Calculated properties

Compound & Case & Functional & Remark & Shortest lattice constant [Å] & Middle lattice constant [Å] & Longest lattice constant [Å] & Volume per formula unit [Å³] & Largest displacement from an ideal site [Å] \\
\hline
calcium-doped TiO$_{2}$ anatase with interstitial hydrogen (1 Ca in place of Ti and 2 H_int in 8 formula units) & most stable of the configurations tested, unstressed, P1 space group & r²SCAN+rVV10 & not checked against measurements & 3.728 & 3.810 & 10.240 & 36.36 & 0.91 \\
4H hexagonal PbTiO3 & stress-free, space group Cmc21 & r²SCAN+rVV10 & not checked against measurements; functionals give different forms of the 4H hexagonal cell; the 4H hexagonal cell's phonons weren't tested & 5.532 & 5.807 & 9.620 & 67.93 & 0.86 \\
α-PbO$_{2}$-structured TiO$_{2}$ with 1 Ti replaced by Y and 1 O replaced by Cl in a cell of 8 formula units & most stable of the configurations tested, unstressed, P1 space group & r²SCAN+rVV10 & not checked against measurements; the α-PbO2-type cell is partly reconstructed; functionals give different forms of the α-PbO2-type cell; the α-PbO2-type cell's phonons weren't tested & 4.809 & 4.996 & 5.605 & 33.54 & 0.83 \\
α-PbO$_{2}$-type TiO$_{2}$ with 2 Ce substituted for Ti per 8 formula units & one quasi-random cell, stress-free, space group Pc & r²SCAN+rVV10 & not checked against measurements; the α-PbO2-type cell is partly reconstructed; the α-PbO2-type cell's phonons weren't tested & 4.880 & 4.963 & 5.567 & 33.69 & 0.45 \\
α-PbO$_{2}$-type TiO$_{2}$ with 1 Hf substituted for Ti per 8 formula units & fully relaxed, space group C2 & r²SCAN+rVV10 & not checked against measurements; the α-PbO2-type cell's phonons weren't tested & 4.589 & 4.920 & 5.526 & 31.19 & 0.16 \\
BaSnO$_{3}$ (hexagonal, 4H polytype) & P31c, cell relaxed at zero pressure & r²SCAN+rVV10 & not checked against measurements; the 4H hexagonal cell's phonons weren't tested & 5.895 & 5.895 & 9.973 & 75.05 & 0.30 \\
α-PbO2-type TiO2 with 3 Zr for Ti in 8 formula units & one quasi-random cell, stress-free, space group P1 & r²SCAN+rVV10 & not checked against measurements; the α-PbO2-type cell's phonons weren't tested & 4.752 & 4.977 & 5.579 & 32.98 & 0.21 \\
α-PbO$_{2}$-structured TiO$_{2}$ with 2 Sc_Ti and 2 Ta_Ti substitutions in 8 formula units & space group P-1, lowest-energy configuration sampled, fully relaxed at zero pressure & r²SCAN+rVV10 & not checked against measurements; the α-PbO2-type cell's phonons weren't tested & 4.659 & 4.999 & 5.584 & 32.51 & 0.21 \\
4H hexagonal SrTiO3 & stress-free, space group Cmc21 & r²SCAN+rVV10 & not checked against measurements; the 4H hexagonal cell's phonons weren't tested & 5.547 & 5.585 & 9.363 & 62.94 & 0.43 \\
α-PbO$_{2}$-structured TiO$_{2}$ with 2 Al_Ti and 2 Ta_Ti substitutions in 8 formula units & space group P-1, lowest-energy configuration sampled, fully relaxed at zero pressure & r²SCAN+rVV10 & not checked against measurements; the α-PbO2-type cell's phonons weren't tested & 4.531 & 4.878 & 5.467 & 30.21 & 0.13 \\
brookite TiO2 with 1 Sr for Ti and 1 O vacancy in 8 formula units & lowest arrangement found, stress-free, space group P1 & r²SCAN+rVV10 & not checked against measurements; the brookite cell is partly reconstructed; the brookite cell's phonons weren't tested & 5.281 & 5.500 & 9.601 & 34.77 & 1.23 \\
anatase-type TiO$_{2}$ containing 1 oxygen vacancy and 2 Ti-site Gd for every 8 formula units & most stable of the configurations tested, unstressed, P1 space group & r²SCAN+rVV10 & not checked against measurements; the anatase cell is probably only metastable; the anatase cell is partly reconstructed & 3.552 & 3.587 & 10.758 & 33.88 & 1.51 \\